Computed values

[r²SCAN and r²SCAN+rVV10] ZrTe5 (space group Cm): largest ωLO among the polar modes = 223 1/cm
[r2SCAN meta-GGA] Zn(OH)F (space group Pnma): √⟨u_a²⟩ of H at 298 K = 0.184 Å, b-axis RMS displacement of H at 298 K = 0.173 Å, rms displacement of H along c at 298 K = 0.116 Å, √⟨u_a²⟩ of F at 298 K = 0.100 Å, b-axis RMS displacement of F at 298 K = 0.106 Å, rms displacement of F along c at 298 K = 0.108 Å
[r2SCAN meta-GGA] Ta9VO25 (space group I-4) (remark: signs depend on the cell's orientation): ionic Pockels coefficient r51 = 0.58 pm/V, ionic Pockels coefficient r63 = 0.12 pm/V, ionic Pockels coefficient r13 = 0.12 pm/V, ionic Pockels coefficient r41 = -0.16 pm/V
[r²SCAN+rVV10] AgGaGeSe4 (space group I-4): rms displacement of Ag along c at 298 K = 0.155 Å, √⟨u_⊥c²⟩ of Ag at 298 K = 0.161 Å, rms displacement of Ga along c at 298 K = 0.116 Å, √⟨u_⊥c²⟩ of Ga at 298 K = 0.112 Å, rms displacement of Ge along c at 298 K = 0.105 Å, √⟨u_⊥c²⟩ of Ge at 298 K = 0.115 Å